| formula | space group | method | computed band-gap energy [eV] |
|---|---|---|---|
| CuSnO3 | C2/m, monoclinic | DFT (PBEsol) | 0.0 |